Simulation summary

| Formula | Symmetry | System | Method | Remark | Formation energy [eV] |
|---|---|---|---|---|---|
| beta-technetium trichloride | - | Cl_i[0] defect, 32-atom cell, Cl-rich | rMS-RPBEl | doubtful: it includes the strain energy of another functional's geometry | 2.7 |
| InMg2SrGe | #107 | V_Sr[0] defect, 25-atom cell, from the pure elements | HSE | doubtful: it includes the strain energy of another functional's geometry | 2.8 |
| Ga4NiRh3Ca2 | #115 | Rh_Ga[0] defect (site 3 of 3), 30-atom cell, from the pure elements | GAM | doubtful: it includes the strain energy of another functional's geometry | 1.9 |
| Hf2CSe MAX phase | - | Se_C[0] defect, 32-atom cell, from the pure elements | TM | doubtful: it includes the strain energy of another functional's geometry | 2.1 |
| TiRu2IrCo4 | C2/m | neutral Ti vacancy, 32-atom cell, from the pure elements | GGA-PBEsol | doubtful: the cell isn't fully relaxed | 3.6 |
| Al3Ni2Ru | #164 | V_Al[0] defect (next to 5 Ni and 3 Ru), 36-atom cell, from the pure elements | HSE | doubtful: it includes the strain energy of another functional's geometry | 2.8 |
| AlNi3Co3Nb | #38 | V_Co[0] defect (site 2 of 2), 32-atom cell, from the pure elements | MACE-MPA-0 (machine-learned potential) | - | 1.4 |
| Zr4CN3 | #2 | V_Zr[0] defect (site 5 of 5), 32-atom cell, from the pure elements | BEEF-vdW | doubtful: it includes the strain energy of another functional's geometry | 2.9 |
| NiIr3 | #123 | V_Ni[0] defect, 32-atom cell, Ir-rich | PET-OMat-S (machine-learned potential) | - | 1.8 |
| CdAuKSe2 | #2 | V_Se[0] defect, 30-atom cell, from the pure elements | HSE | doubtful: it includes the strain energy of another functional's geometry | 2.1 |
| Sn2GaIn6 | #12 | V_Sn[0] defect, 27-atom cell, from the pure elements | HSE | doubtful: it includes the strain energy of another functional's geometry | 0.3 |
| Al7CuY2 | #99 | Al_Y[0] defect (next to 16 Al), 30-atom cell, from the pure elements | r²SCAN | - | 3.1 |
| Mo3TaS7Te | #156 | V_Mo[0] defect (site 1 of 3), 36-atom cell, from the pure elements | rVV10 | - | 3.3 |
| Ga7P6Sb | #160 | V_P[0] defect (site 4 of 6), 42-atom cell, from the pure elements | SOGGA11 | doubtful: it includes the strain energy of another functional's geometry | 2.9 |
| Ir3Y5 | #9 | V_Ir[0] defect (10-fold site), 32-atom cell, Y-rich | HSE | doubtful: it includes the strain energy of another functional's geometry | 0.6 |
| W5Nb11 | #221 | V_Nb[0] defect (next to 3 Nb and 5 W), 32-atom cell, W-rich | PET-OMAD-S (machine-learned potential) | - | 3.7 |
| Sn3GeS3Se5 | #156 | V_Se[0] defect (site 3 of 5), 48-atom cell, from the pure elements | optB86b-vdW | doubtful: it includes the strain energy of another functional's geometry | 1.3 |
| InNiRhMg | #216 | H_i[0] defect, 32-atom cell, from the pure elements | GGA-PBEsol | - | 0.1 |
| Pd5BiAs | P4/mmm | neutral As-on-Bi antisite, 28-atom cell, from the pure elements | SevenNet-0 (machine-learned potential) | - | 0.2 |
| Ga7P3As4 | #160 | V_Ga[0] defect (site 5 of 7), 42-atom cell, from the pure elements | DFT-LDA | doubtful: it includes the strain energy of another functional's geometry | 4.4 |
| SnGe3SeTe3 | #160 | V_Ge[0] defect (site 2 of 3), 32-atom cell, from the pure elements | r²SCAN | - | -0.2 |
| TiNbW2Al12 | Pmmm | neutral W vacancy, 32-atom cell, from the pure elements | HSE | doubtful: it includes the strain energy of another functional's geometry | 0.8 |
| Cu3SrO4 | #123 | V_O[0] defect, 32-atom cell, from the pure elements | MACE-MPA-0 (machine-learned potential) | - | 2.3 |
| LiEuPSe4 | Ama2 | neutral Eu vacancy, 28-atom cell, from the pure elements | MACE-MPA-0 (machine-learned potential) | - | 4.6 |